With PBEsol, we obtain for a (0001)-oriented surface of Ag3Cd (#194) (9.6 Å film) an E_surf of 0.90 J m⁻². With PBEsol, we obtain for the (11-20) surface of ZrTiN2 (P-6m2) (7.6 Å film) an E_surf of 2.79 J m⁻². With PBE, we obtain for a (001)-oriented surface of fcc Au (10.3 Å film) (remark: doubtful: it includes the strain energy of another functional's geometry) an E_surf of 0.86 J m⁻². Measurements on Au (Fm-3m) find a mean surface energy of 1.39 J/m² (at melting point). With PET-OMat-S+D3(BJ) (machine-learned potential), we obtain for a (110)-oriented surface of cubic GaSb (4.4 Å film) an E_surf of 0.58 J m⁻². With LDA, we obtain for the (001) surface of NiWO4 (P2/c) (9.7 Å film) an E_surf of 1.58 J m⁻². With PET-OMat-S (machine-learned potential), we obtain for a (001)-oriented surface of TiGeSi (#15) (6.5 Å film) an E_surf of 1.51 J m⁻². Calculations on a (001)-oriented surface of MnSe (#225) (5.1 Å film) with LDA yield an E_surf of 0.42 J m⁻². Calculations on the (11-20) surface of wurtzite CdS (P63mc) (8.2 Å film) with PBE (remark: doubtful: it includes the strain energy of another functional's geometry) yield an E_surf of 0.32 J m⁻². With r²SCAN+rVV10, we obtain for a (100)-oriented surface of orthorhombic Ag3Sn (7.3 Å film) (remark: doubtful: it includes the strain energy of another functional's geometry) an E_surf of 0.95 J m⁻². With PBEsol, we obtain for a (010)-oriented surface of Hf4CN3 (#12) (8.0 Å film) an E_surf of 3.30 J m⁻². With PBE, we obtain for a (010)-oriented surface of Ga2AlAs3 (#44) (12.2 Å film) an E_surf of 0.55 J m⁻². Calculations on the (001) surface of Ni3GeSi2 (Pmmn) (4.8 Å film) with MACE-MPA-0 (machine-learned potential) yield an E_surf of 1.39 J m⁻². Calculations on a (110)-oriented surface of D1a WNi4 (8.0 Å film) with MEAM (force field) yield an E_surf of 1.88 J m⁻². With PET-MAD-S 1.6 (machine-learned potential), we obtain for a (010)-oriented surface of ordered Ta0.25Nb0.75Ru (#65) (17.8 Å film) an E_surf of 2.99 J m⁻². With PBE, we obtain for a (110)-oriented surface of TaAl (#123) (11.9 Å film) (remark: doubtful: it includes the strain energy of another functional's geometry) an E_surf of 2.03 J m⁻². With MACE-MPA-0 (machine-learned potential), we obtain for a (110)-oriented surface of ordered Zr0.5Ti0.5O2 (#26) (10.7 Å film) (remark: doubtful) an E_surf of 0.47 J m⁻². Calculations on the (100) surface of Ag2InAlSe4 (I-4) (12.0 Å film) with PBEsol yield an E_surf of 0.59 J m⁻². Calculations on a (11-20)-oriented surface of TiAl (#187) (7.1 Å film) with MEAM (force field) yield an E_surf of 1.77 J m⁻². Calculations on a (11-20)-oriented surface of ZnSnN2 (#160) (5.1 Å film) with PBE yield an E_surf of 1.21 J m⁻². Calculations on the (11-20) surface of ZnSiN2 (R3m) (7.6 Å film) with PBE+D3(BJ) (remark: doubtful: it includes the strain energy of another functional's geometry) yield an E_surf of 1.47 J m⁻². With EAM (force field), we obtain for a (10-10)-oriented surface of Mg5Au (#155) (4.6 Å film) an E_surf of 0.56 J m⁻². With PBE, we obtain for the (100) surface of HfTiN (Pmn21) (4.7 Å film) (remark: doubtful: it includes the strain energy of another functional's geometry) an E_surf of 2.38 J m⁻². With PBEsol, we obtain for a (100)-oriented surface of theta-Al2O3 (5.7 Å film) an E_surf of 0.71 J m⁻². Measurements on Al2O3 (phase not stated) find a mean surface energy of 0.905 J/m² (face). Calculations on the (100) surface of CaPd2As2 (I4/mmm) (4.3 Å film) with r2SCAN yield an E_surf of 0.80 J m⁻².